When Si on O's site in beta-Ga2O3 (space group C2/m) (threefold (two tetrahedral Ga neighbors) O site, neutral, Si relaxed off the site) is calculated with DFT-r2SCAN, the off-center displacement of Si is 0.66 Å.